DFT results

tetragonal zirconium(IV) oxide [P42/nmc], Nb at the Zr position (Nb(Zr)) by HSE06 -> full width at half maximum of the emission band at room temperature for hole capture at charge 0 0.68 eV
orthorhombic Be2PN3(010) surface [Cmc21], terminated by Be2PN3 over Be2PN3 by r²SCAN -> energy of occupied surface states above the valence band maximum 0.35 eV, unoccupied surface-state position below the conduction band edge 1.77 eV, directionally averaged tensile surface stress -0.9 N/m
wurtzite zinc monoxide [P63mc], complex of Cl at the O position and Ag at the Zn position (Cl(O)–Ag(Zn)) by HSE06 -> pair binding energy (> 0 is attractive) for p-type limit, E_F = E_v 0.14 eV, pair binding energy (> 0 is attractive) for E_F = E_v + E_g/2 0.81 eV, pair binding energy (> 0 is attractive) for n-type limit, E_F = E_c 0.81 eV, pair binding energy (> 0 is attractive) for neutral pair from neutral constituents 2.21 eV
rhombohedral Ti4CrC5(0001) surface [R-3m], terminated by half a plane of Cr over C by r²SCAN -> surface energy γ 3.14 J/m²
monoclinic hafnium(IV) oxide [P21/c], complex of W at the Hf position and Sn at the Hf position (W(Hf)–Sn(Hf)) by HSE06 -> (2+/+) double donor level above the valence band 2.93 eV, (2+/+) double donor level below the conduction band 2.76 eV, (+/0) donor level above the valence band 3.52 eV, (+/0) donor level below the conduction band 2.16 eV, (0/2-) transition level above the valence band 4.49 eV, (0/2-) transition level below the conduction band 1.20 eV
tetragonal sodium tetrahydridoborate [P42/nmc], Ca at the Na position (Ca(Na)) by r2SCAN with HSE06 band edges -> E_ZPL (hole capture, initial charge 0) 6.44 eV, reorganisation energy λ for hole capture by a centre of charge 0 0.56 eV, ⟨ħω⟩ (h⁺ capture, initial q = 0) 109 meV, lower-bound Huang-Rhys factor for capture of a hole by the defect with charge 0 5.1, classical hole capture barrier (q = 0) 15.38 eV, vertical emission energy for radiative hole capture by the 0 state 5.88 eV
tetragonal zircon BiVO4 [I41/amd], Bi on V's site by r2SCAN with HSE06 band edges (remark: further charges may be stable) -> E_ZPL (hole capture, initial charge -1) 1.89 eV, reorganisation energy λ for hole capture by a centre of charge -1 1.04 eV, ⟨ħω⟩ (h⁺ capture, initial q = -1) 48 meV, lower-bound Huang-Rhys factor for capture of a hole by the defect with charge -1 21.4, classical hole capture barrier (q = -1) 0.18 eV, vertical emission energy for radiative hole capture by the -1 state 0.86 eV
orthorhombic SrNb8O14 [Pbam], Nb–Sr antisite pair, charge: 0 by r²SCAN (remark: ends as another defect, in which an exchanged atom lies far from the site that it was given) -> site-exchange energy for two neighboring atoms 6.85 eV
orthorhombic Ru3IrO8 [Immm], Cu in dilute solid solution by r²SCAN (remark: it replaces Ir; with a chemical potential of -0.73 eV for the replaced atom) -> enthalpy of dissolution of the solute from its elemental form 0.38 eV
BN, He migration by the interstitial mechanism, zinc-blende, charge 0 by r²SCAN (remark: this method missed its lab check) -> migration energy for three-dimensional diffusion 2.39 eV
3R-moly disulfide, S-site vacancy (V(S)), Wyckoff 3a (0, 0, 0.42), at the chemical potential limit that most favors the defect by r2SCAN+rVV10 with HSE06 band edges -> formation energy for E_F in the middle of the band gap 1.64 eV
ZnSe [F-43m], Co migration by the interstitial mechanism, zinc-blende, charge +1, unpaired electrons: 2 by r²SCAN -> migration barrier in all three dimensions 0.53 eV
PoO2 [Fm-3m], interstitial Po by r2SCAN with HSE06 band edges -> (6+/5+) transition level above the valence band 0.86 eV, (6+/5+) transition level below the conduction band 1.72 eV, (5+/4+) transition level above the valence band 0.93 eV, (5+/4+) transition level below the conduction band 1.65 eV, (4+/2+) transition level above the valence band 1.54 eV, (4+/2+) transition level below the conduction band 1.04 eV
orthorhombic triiron boride(010) surface [Pnma], terminated by Fe over FeB by r²SCAN -> magnetization integrated within the sphere around each topmost Fe atom 2.73 μB
NbI4 [Cmc21], I vacancy, site 8b at 0.24 0.24 0.84 by HSE06 -> (+/0) donor level above the valence band 0.63 eV, (+/0) donor level below the conduction band 0.38 eV
tetragonal LiCa2C3H(110) surface [P4/mbm], terminated by Li2H2 over Ca, from the bulk band edges by r²SCAN -> EA 0.64 eV
Ca4GeN4 [P21/c], O on N's site, site 4e at 0.09 0.75 0.51 by HSE06 -> (+/0) donor level above the valence band 2.43 eV, (+/0) donor level below the conduction band 0.02 eV
SrZn2Sb2 [P-3m1], Sb on Zn's site, in the growth that favours it most by r2SCAN+rVV10 with HSE06 band edges (remark: further charges may be stable) -> formation energy for E_F in the middle of the band gap 1.66 eV
Cu6Zn3Sn3Se4S8 [Cm], Al on Zn's site, site 2a at 0.18 0 0.84 by HSE06 -> (+/0) donor level above the valence band 0.92 eV, (+/0) donor level below the conduction band 0.01 eV
half-Heusler TiPtGe [F-43m], Al on Ge's site by r2SCAN with HSE06 band edges -> (0/-) acceptor level above the valence band 0.04 eV, (0/-) acceptor level below the conduction band 1.58 eV
cubic TaFeRu2(111) surface [Fm-3m], terminated by Fe over Ru by r²SCAN -> WF 4.32 eV
orthorhombic Ba5Si2N6 [P212121], Co at the Si position (Co(Si)), Wyck. 4a, frac. coords. 0.19 0.63 0.81 by HSE06 -> (2+/+) double donor level above the valence band 0.10 eV, (2+/+) double donor level below the conduction band 2.37 eV, (+/0) donor level above the valence band 0.88 eV, (+/0) donor level below the conduction band 1.59 eV, (0/-) acceptor level above the valence band 0.97 eV, (0/-) acceptor level below the conduction band 1.50 eV
orthorhombic copper indium disulfide(110) surface [Pna21], terminated by CuS over S, from the bulk band edges by HSE06 -> IP 6.14 eV; vs lab value: CuInS2 (I-42d): ionisation energy = 5.05 eV
B1 magnesium monoxide, complex of Al at the Mg position and Al at the Mg position (Al(Mg)–Al(Mg)) by HSE06 (remark: shallow levels aren't counted) -> only stable charge state 2 e